First-principles data

sodium aluminum selenide (NaAlSe2) (space group C2) | r2SCAN | shortest distance from Al to its first shell of neighbours: 2.389 Å | longest distance from Al to its first shell of neighbours: 2.404 Å